Calculated properties

GGA-PBEsol gives the (110) surface of HfTa4Ir5 (space group P4/mmm) (4.1 Å film) a density of states N(E) averaged over approximately EF ± 0.2 eV of 0.957 states/eV per atom.

HSE predicts that PtFeO2 (space group R-3m) has a density of states N(E) averaged over approximately EF ± 0.2 eV of 0.098 states/eV per atom, a spin polarisation of the electronic states near the Fermi level of -34.67 % and a maximum site-projected spin moment of 4.126 μB.